Calculated properties

Si₂N₂O, Naᵢ migration, orthorhombic, charge state +1; RPA+ on HSE06's orbitals (remark: this method missed its lab check); E_m along [0 0 1]: 0.56 eV
HfO₂, Cuᵢ migration, polar orthorhombic, charge state +2, unpaired electrons: 1; HSE06 (remark: this method missed its lab check); E_m along [0 0 1]: 2.00 eV
CdTe, Agᵢ migration, charge state +1; HSE06; migration energy (E_m) for three-dimensional transport: 0.18 eV
GaN, Brᵢ migration, charge state -1; RPA+ on HSE06's orbitals (remark: this method missed its lab check); migration energy barrier for 3D percolation: 1.48 eV
Si, diffusion of Si-site O via Si vacancies, charge state 0, unpaired electrons: 2; HSE06 (remark: If the spin changes on the way, to 0 unpaired electrons, the barrier in r2SCAN could be as low as 1.97 eV; If the spin changes on the way, to 0 unpaired electrons, the barrier in HSE06 could be as low as 2.16 eV; In r2SCAN, in the smaller cell, this record's own spin lies at only 1.89 eV at the highest saddle of the path with 0 unpaired electrons; this method missed its lab check); migration energy barrier for 3D percolation: 2.46 eV
C (space group Fd3̄m, No. 227), Snᵢ migration, diamond-cubic, charge state +2; HSE06 (remark: r2SCAN's barrier changed by -0.55 eV from the smaller supercell to the larger, so it may not be converged in the cell's size; In r2SCAN a form with the displaced host atom further from the guest, or the host further rearranged, lies up to 0.5 eV below the lowest compact form); migration energy (E_m) for three-dimensional transport: 4.29 eV
SiC (space group P6₃mc, No. 186), diffusion of C-site B via C vacancies, 4H, charge state +1; HSE06; migration barrier in the (0 0 1) plane: 5.26 eV; highest transition-state energy among solute hops: 4.05 eV
cubic double perovskite UZnBa₂O₆, Znᵢ migration, ion charge: 2, path: the easiest; HSE06 on a learned potential's paths; migration energy ΔE_m: 0.44 eV